Simulation summary

Crystal, Space group, System, Functional, Calculated band gap [eV]
Pt2AgZn2, -, "(100) surface slab, roughly 7 angstroms thick, using the ordered phase's crystallographic axes, outermost platinum atoms replaced by nickel", HSE06, 0.00
HfNb2CN2(110), "I4mm, #107", slab thickness = 4.4 Å, r2SCAN, 0.00
ScZnSn, "Pnma, #62", -, HSE06, 0.00
YRhPO, P4/nmm, "(100) surface, 11.7 Å film", PBEsol+DMFT, 0.00
Y2AgSe(110), "Cmcm, #63", slab thickness = 7.8 Å, optPBE-vdW, 0.00
NbAlCo2, "I-4m2, #119", -, HSE06, 0.00
Sr2Cu, "I4/mcm, #140", -, HISS, 0.00
Pb2Sn2S3Se, R-3m, "(10-10) surface, 6.0 Å film", r2SCAN, 0.00
HfPdAgAl, F-43m, -, HSE06, 0.00
V5Cr4Ni(101), "P4/mmm, #123", slab thickness = 11.3 Å, PBEsol, 0.00
Cs2OsO2Cl4, I4/mmm, "(100) surface, 3.6 Å film", HISS, 4.35
Li2TaO3, "C2/m, #12", -, HSE06, 1.50